DFT results

HfNb2N in P4/nmm / PBEsol (remark: without LO-TO splitting) / top zone-centre optical mode 558 cm-1
CsIrS2 in R3m / r2SCAN (remark: without LO-TO splitting) / top zone-centre optical mode 342 cm-1
NbIrCo in P63/mmc, under uniaxial strain of +1.2% in the [11-20] direction / PET-OMat-S (machine-learned potential) (remark: without LO-TO splitting) / top zone-centre optical mode 230 cm-1
CaMgPd2Si2 in P-3m1 / PBEsol (remark: without LO-TO splitting) / top zone-centre optical mode 327 cm-1
CH4 in C2/c, at 8 GPa / LDA (remark: without LO-TO splitting) / top zone-centre optical mode 3134 cm-1
NiCuGe in Amm2 / SevenNet-l3i5 (machine-learned potential) (remark: without LO-TO splitting) / top zone-centre optical mode 333 cm-1
RuNiCu in P4mm, keeping the CoNiCu lattice / r2SCAN (remark: without LO-TO splitting) / top zone-centre optical mode 334 cm-1
GdNiAs in P63/mmc / r2SCAN (remark: without LO-TO splitting) / top zone-centre optical mode 267 cm-1